{"compound": "Mn4O7F", "space_group": "Cc", "method": "r2SCAN+U", "volume [Å³ per atom]": 9.5}
{"compound": "La6Ir3Sb", "space_group": "P2_1/m, monoclinic", "method": "r²SCAN", "volume [Å³ per atom]": 30.6}
{"compound": "NaMgNpCl6", "space_group": "P-31c, trigonal", "method": "r2SCAN+U", "volume [Å³ per atom]": 26.9}
{"compound": "CoSn4", "space_group": "P4/mmm", "method": "r²SCAN", "volume [Å³ per atom]": 23.2}